formula & case & theory & remark & oxygen-17 quadrupolar coupling C_Q [MHz] \\
\hline
low-density a-InGaZnO4 (ρ = 4.75 g/cm³) & O atom (bonded to 2 Ga and 1 Zn at 1.83 to 1.99 Å) (the higher in coupling of 2 such), melt-quench model no. 1, without defects & r2SCAN with semicore states & such values missed their lab check; a learned potential made the glass & 4.86 \\